r2SCAN+rVV10 predicts that a free-standing (001) film of 6 cation layers cut from monoclinic (P21/c) Hf0.5Zr0.5O2 (Hf and Zr in alternate planes, 2×1 cell, bare, doped with 1 Zn for Hf and 1 O vacancy per 53 Å² cell, dopants in the middle layers) (remark: not checked against measurements) has a mean doping-induced bond-vector change in cation layer 1 from the face with the higher pre-doping vacuum level of 0.25 Å, a mean doping-induced bond-vector change in cation layer 2 from the face with the higher pre-doping vacuum level of 0.33 Å, a mean doping-induced bond-vector change in cation layer 3 from the face with the higher pre-doping vacuum level of 0.50 Å, a mean doping-induced bond-vector change in cation layer 4 from the face with the higher pre-doping vacuum level of 0.24 Å, a mean doping-induced bond-vector change in cation layer 5 from the face with the higher pre-doping vacuum level of 0.09 Å and a mean doping-induced bond-vector change in cation layer 6 from the face with the higher pre-doping vacuum level of 0.05 Å.

DFT (r2SCAN) predicts that an O vacancy near the interface of GeO2 on Ge(111) (0.6 Å into the amorphous GeO2 from interface 1, at a site bonded to 2 Ge) (remark: one site in one model; not converged with the cell's size; the same calculation in HSE06 missed its lab check) has a defect effective U parameter centered on charge state +1 of -0.97 eV.

optB88-vdW on rev-vdW-DF2 geometries gives an ordered monolayer of the aminosilane C15H35NOSi (O-H* + R-SiMe2(NMe2) → O-SiMe2R* + HNMe2, R = 11-hydroxyundecyl) on 4H-SiC(0001) with one OH on every top-layer Si atom (remark: not checked against measurements; on the hexagonally stacked one of this polytype's two terraces; a small difference, which magnifies errors; at one density or more, the reference surface relaxed to a lower form) a differential reaction energy per molecule from 2.04 to 2.44 molecules/nm² (negative = favorable) of -1.2 eV.

r2SCAN+rVV10 predicts that the etch reaction CdF2(s) + 2 CO(g) → CdF2(CO)2(g) of bulk CdF2 [Fm-3m] has an energy of the overall reaction per atom removed of 2.79 eV.

optB88-vdW//rev-vdW-DF2 predicts that SiH$_2$Cl on Si-terminated NbSi$_2$(10$\bar{1}$2) with a preadsorbed N(CH$_3$)$_2$ density of 3.9 × 10¹⁴ cm⁻² (1.53 nm² of surface per periodic cell) (remark: the same calculation in rev-vdW-DF2 missed its lab check on clean surfaces) has a formation energy taking SiH$_4$(g), HCl(g) and H$_2$(g) as reference states of -1.35 eV and a change in adsorption energy relative to the clean surface (positive = weaker binding) of 0.25 eV.

HSE06-D3(BJ)//r2SCAN+rVV10 gives the etch reaction CoO(s) + 2 HCl(g) + PMe3(g) → CoCl2(PMe3)(g) + H2O(g) of bulk solid phase of CoO [Fm-3m] (remark: only r2SCAN+rVV10 has a lab check's verdict; another spin state is close in energy) an energy of the overall reaction per atom removed of -0.87 eV.

DFT (r2SCAN) predicts that diffusion of the Co self-interstitial along the coincidence interface of B20 CoSi(001) with Ti(0001) (6:15 surface cells in registry, relative rotation 0°, titanium strained by 3.4% and -0.5%) (remark: this method missed its lab check; an idealized interface; the host has moments that may be an artifact; not relaxed in its magnetic state; r2SCAN probably overstates its magnetism; may not be fully relaxed; the interface was relaxed in a higher electronic state) has a segregation energy referenced to the identical defect in bulk CoSi (negative values favor segregation) of -4.72 eV.

optB88-vdW on rev-vdW-DF2 geometries gives an ordered monolayer of the thiol C10H5F17S (R-SH → RS* + ½ H2, R = 1H,1H,2H,2H-perfluorodecyl) on bare Pd(111) (2.54 molecules per nm², 1 per cell) (remark: not checked against measurements; r2SCAN+rVV10's magnetism here may be an artefact; noisy by about 0.05 eV) a substrate work function before coating of 5.58 eV.

LAK on r2SCAN geometries predicts that an O atom (bonded to 2 In and 2 Ga; 3.87 Å from the defect) at interstitial H (charge +1; as a hydroxyl; nearest metals Ga at 2.4 Å, Ga at 2.4 Å, In at 2.8 Å, In at 2.9 Å and Ga at 3.0 Å) in amorphous InGaO_x (In/Ga = 1/1) (remark: such values missed their lab check; a learned potential made the glass; includes a lasting rearrangement of the glass) has an oxygen-17 quadrupolar coupling C_Q of -1.86 MHz.

r2SCAN molecular dynamics gives one impact of a neutral 25 eV Ar atom on β-Si$_3$N$_4$(0001) slab functionalized with 6.0 NH$_2$ and 6.0 NH per square nanometre, onto which 2.7 HCl per square nanometre were added (normal incidence, aimed 0.1 Å from the highest Si atom, on a line passing 1.66 Å from H 4.3 Å above the top and 1.73 Å from N 3.3 Å above the top, slab at 0 K) (remark: not checked against measurements; a longer run might end differently; one trajectory, not a mean) a number of ruptured substrate bonds in the final configuration of 0.00.

HSE06 on r2SCAN geometries predicts that a Ga atom (bonded to 4 O; 3.68 Å from the defect) at an O vacancy holding one H (charge +1; as H on metal; the missing O was bonded to 3 Ga; nearest metals Ga at 1.8 Å, Ga at 2.1 Å, Ga at 2.4 Å, Ga at 3.2 Å and Ga at 3.5 Å) in amorphous Ga2O3 (remark: such values missed their lab check; a learned potential made the glass) has a ⁷¹Ga quadrupole coupling C_Q (eQV_zz/h) of -25.1 MHz.

DFT (r2SCAN) gives Al on Zn's site next to Na on Zn's site in zinc-blende ZnS [F-43m] (charge 0, Cs symmetry, local vibrational mode: the 3rd highest of 5 found about its light atoms) (remark: the defect has a further local mode, which wasn't calculated) a harmonic frequency of 422 cm^-1 and a harmonic frequency calculated in the 64-atom host supercell with one k-point of 422 cm^-1.

HSE06-D3(BJ) on r2SCAN+rVV10 geometries predicts that a bilayer of GaSe-type Ga2SSe (S-Ga-Ga-Se from the bottom) on GaSe sliding from AbbA BaaB to AbbA CbbC stacking (sites labeled bottom to top, uppercase for anions and lowercase for cations, strained to the same lattice parameter) (remark: not checked against measurements) has an electrostatic potential step change (top − bottom, in vacuum) of 10.0 mV and a switchable out-of-plane polarization P_2D (half the absolute change in dipole per area) of 0.044 pC/m.

DFT (r2SCAN) gives diffusion of the La$_{Y}$-V$_{Y}$ complex in cubic Y$_2$O$_3$ [Ia$\bar{3}$] (path: the lowest for long-range travel, charge -3) (remark: a rival form or path lies close; not checked against measurements) a minimum eigenvalue of ΔP$_{ij}$ = P$_{ij}$(saddle) − ⟨P$_{ij}$(ground state)⟩, averaged over orientations, P being the elastic dipole tensor (positive for expansion) of -12.0 eV, an intermediate principal value of the saddle-point elastic dipole tensor relative to the orientation-averaged ground state (positive = expansive) of -1.5 eV and a ΔP$_{max}$, largest principal elastic dipole of the transition state after subtracting the orientation-averaged ground-state dipole (positive for dilatation of the crystal) of 11.4 eV.

r2SCAN with HSE06 band edges gives interstitial Co in rutile GeO2 [P42/mnm] (remark: a lower state may be missing; an unsure finite-size correction; such peaks were too low in GaN) a luminescence peak if a centre of charge +3 captures an electron radiatively of 0.86 eV.

hybrid DFT (HSE06) predicts that an yttrium-on-zirconium substitution in zircon (ZrSiO$_4$) (charge 0, spin 1/2, about C1 symmetry, nucleus: Si with 4 O at 1.61 to 1.66 Å, 2.93 Å from the atom with the most spin) (remark: the defect's images may have set the spin's place) has a ∫(ρ↑ − ρ↓) dV over the atom's Voronoi cell of -0.004 electrons, a spin-up minus spin-down s occupation in the atom's PAW sphere of -0.002 electrons and a spin-up minus spin-down p occupation in the atom's PAW sphere of -0.003 electrons.